Simulation summary

When CaPd2GeAs [#42] is calculated with DFT (r2SCAN), the theoretical bandgap energy is 0.00 eV. We ran DFT (r2SCAN) on ZrMoC [#157] (using the TiMoC cell parameters) and found that its average nearest-neighbor distance is 2.090 angstrom and its mean distance between the zirconium site and the 3 closest atoms is 2.189 angstrom. We ran DFT-PBEsol on Mg5HgO6 [#12] and found that its static relative permittivity is 17.6. When Al3B2As5 [#160] (+2.4% (10-10) biaxial strain) is calculated with hybrid DFT (HSE06), the unit cell dimension c is 48.05 angstrom, the volumetric mass density is 4.006 g cm⁻³, the average nearest-neighbor distance is 2.258 angstrom, the shortest bond length from B to its first coordination sphere is 2.093 angstrom, the longest B–neighbour distance in the first coordination sphere is 2.303 angstrom and the (10-10) out-of-plane strain is -1.215 %. When EuSn2 [#164] is calculated with hybrid DFT (HSE06) (remark: doubtful: it relaxed to a cell whose proportions differ from the given one's by over 8%), the average volume per atom is 32.1 Å^3/atom. When Ru3Co2Al5 [#10] is calculated with DFT (r2SCAN), the average volume per atom is 12.5 Å^3/atom. We ran DFT (r2SCAN) on Hf3Ag2AuZn6 [#71] and found that its DOS within ~0.4 eV of E_F is 0.387 states/eV per atom, its VRH shear modulus G is 36.96 GPa, its Hill-averaged Young's modulus is 100.9 GPa, its maximum zone-centre phonon frequency ω_max of the modelled cell is 203.2 1/cm, its E_mix (ref. HfAgZn2 and HfAuZn2, both Fm-3m) is -1.033 meV/atom and its Voigt-Reuss-Hill Poisson ratio ν_VRH is 0.364. When Ti3Ni [#123] is calculated with rMS-RPBEl, the DOS within ~0.2 eV of E_F is 1.163 states/eV per atom and the average band velocity magnitude at E_F is 2.245 10⁵ m/s.